Simulation summary

compound, system, method, remark, result
"2L MoS2 (R-type, midpoint of the AbA BcB → AbA CaC path)", "out-of-plane pressure of 0.5 GPa, stacking labeled bottom to top, anions in uppercase", r²SCAN+rVV10, not checked against measurements, energy (enthalpy) relative to AbA BcB stacking 17.31 meV per unit cell; interlayer spacing between the facing atomic planes 3.148 Å
parallel bilayer of WS2 with its upper layer shifted 1/6 of the cell's long diagonal from AbA AbA stacking, "under a vertical pressure of 4 GPa, sites lettered from the bottom, anions in capitals, AbA BcB is at 1/3", r²SCAN+rVV10, not checked against measurements, energy (enthalpy) relative to AbA BcB stacking 110.50 meV per unit cell; interlayer spacing between the facing atomic planes 3.108 Å; electrostatic potential step (vacuum above minus below) -20.4 mV
"2L MoSe2 (R-type, midpoint of the AbA BcB → AbA CaC path)", "out-of-plane pressure of 1 GPa, stacking labeled bottom to top, anions in uppercase", r²SCAN+rVV10, not checked against measurements, energy (enthalpy) relative to AbA BcB stacking 21.34 meV per unit cell; interlayer spacing between the facing atomic planes 3.234 Å
a parallel bilayer of H-MoTe2 in AbA AbA stacking, "under a vertical pressure of 1 GPa, sites lettered from the bottom, anions in capitals", rev-vdW-DF2, not checked against measurements; sensitive to the choice of valence shells, energy (enthalpy) relative to AbA BcB stacking 139.79 meV per unit cell; interlayer spacing between the facing atomic planes 3.997 Å
"AA-stacked bilayer WSe2 (parallel, AbA AbA)", "out-of-plane pressure of 2 GPa, stacking labeled bottom to top, anions in uppercase", rev-vdW-DF2, not checked against measurements; sensitive to the choice of valence shells, energy (enthalpy) relative to AbA BcB stacking 142.50 meV per unit cell; interlayer spacing between the facing atomic planes 3.556 Å